Task: estimate the r2SCAN+rVV10 result for a surface O atom (bonded to 4 La; 3.1 Å below the adsorbate-free surface's top heavy atom) beside intact adsorbed HCOOH on hydroxylated (0001) slab of hexagonal La2O3 (OH coverage: 10.0 nm⁻²) (surface coverage 0.83 nm⁻²) (remark: one of several forms of this termination; the surface is metastable, as it has a lower form; at best metastable, as a reacted form is lower; a bond of the surface opens).
Answer: O-La bond length (min) 2.43 angstrom and largest bond length d(O–La) 2.97 angstrom